Simulation summary

r²SCAN+rVV10 predicts that the Cu-In compound Cu3In2 (P-3m1) has an average volume per atom of 16.4 A^3/atom.

MACE-MPA-0 (machine-learned potential) gives indium on the zinc site in Sc-Rh-Zn-Sn compound Sc2Rh4ZnSn (R-3m) (1 in 4) a ΔE_sub of -0.14 eV.

HSE predicts that SiTe (silicon monotelluride) (P-3m1) (remark: doubtful) has a DOS within ~0.4 eV of EF of 0.123 states/eV per atom.

HISS+SOC predicts that a (100) slab of cadmium mercury zinc sulfide (CdHg2ZnS4) (I-42m) (14.3 Å film) has a CBM depth below vacuum of 5.39 eV.

r²SCAN+D4 predicts that In substituting for Zn (site 1 of 2) in AgZn2Ga (R3m) (5.56% In) has a DOS within ~0.4 eV of EF of 0.263 states/eV per atom.

GGA-PBEsol gives Li2TiO3 (lithium metatitanate) (C2/c) an E_f of -2.74 eV atom⁻¹. When Li2TiO3 (A) is measured, the formation enthalpy is -1670.7 kJ/mol (298 K).

DFT-LDA predicts that a (110) slab of Mg-Ir-Rh-Al compound MgIrRhAl (F-43m) (6.4 Å film) has a calculated E_gap of 0.00 eV.

GGA-PBEsol predicts that a (101) slab of calcium gallium oxide (Ca3Ga2O6) (I4/mmm) (11.1 Å film) has a surface energy of 0.77 J m⁻².

MGGAC gives MgZnGaPN4 (Pc) a calculated E_gap of 3.23 eV.

DFT-LDA predicts that a neutral La vacancy in MgLaNi4 (F-43m) (24-atom cell) has a DOS within ~0.4 eV of EF of 1.007 states/eV per atom.

HSE predicts that a (110) slab of CaInClBr2 (Cmcm) (12.2 Å film) has an ionisation energy of 6.41 eV.

PBE0-1/3 gives copper on the tin site (6-fold site) in Sn3O4 (tritin tetroxide) (P2_1/c) (1 in 12) a calculated ε(lowest unoccupied) − ε(highest occupied) of 0.000 eV, a total spin magnetic moment of the cell of 1 Bohr magnetons and a maximum atom-resolved spin moment of 0.857 Bohr magnetons.

SG4 predicts that a neutral aluminum antisite on the magnesium site (next to 1 Al, 1 Cu and 10 Mg) in Mg-Cu-Al compound Mg14CuAl (P-6m2) (48-atom cell) has a DOS within ~0.4 eV of EF of 0.363 states/eV per atom.

HSE gives the Sr-Zn-Ga compound Sr3Zn8Ga3 (P-1) a DOS within ~0.4 eV of EF of 0.344 states/eV per atom.

HSE gives a (001) slab of La-Sc-Ga compound LaSc2Ga4 (Immm) (8.8 Å film) a calculated E_gap of 0.00 eV.

HSE predicts that BaPbHfNbO6 (F-43m) (remark: doubtful: it includes the strain energy of another functional's geometry) has an E_f of -2.76 eV atom⁻¹.